Computed values

ordered Ta₀.₂Nb₀.₈C (P6̄m2) was studied in DFT-PBE, where its energy of formation equals -0.21 eV per atom.
Hg₅MgS₃Se₃ (P3m1) was studied in SevenNet-0 (machine-learned potential), where its elastic constant C44 equals 9.35 GPa.
ordered W₀.₅Mo₀.₅Se₂ (P3̄m1) (3 GPa) was studied in rev-vdW-DF2, where its hole mass (harmonic mean over directions) equals 0.873 m_e.
AgCsF₆InRb (F4̄3m) was studied in DFT-PBEsol, where its energy of formation equals -2.38 eV per atom.